First-principles data

bare AlN(10-10), band of the umbrella of CH3 bonded to N (mixed with the antisymmetric deformation of CH3 bonded to N; antisymmetric deformation of CH3 bonded to Si; the higher in wavenumber of 2 such; one mode per cell) at the reacting site after the step SiMe3(NMe2) → SiMe3* + NMe2*, 0.9 nm² cell by r2SCAN+rVV10 (remark: not checked against measurements; the product may have lower forms) -> infrared intensity per cell for polarization perpendicular to the surface 0.1 km/mol
a-SiO2 surface at a coverage of 4.1 OH/nm², band of the skeletal bend at CH bonded to two C (the 2nd highest in wavenumber of 3 such; one mode per cell) at the reacting site after the step O-H* + SiPh(OMe)3 → O-SiPh(OMe)2* + MeOH, cell covering 1.5 square nanometres by DFT (PBEsol) (remark: not checked against measurements; one small patch, and a learned potential made the glass; the product may have lower forms; rough, from few k-points) -> sum of the two in-plane components of the infrared intensity per cell 0.5 km/mol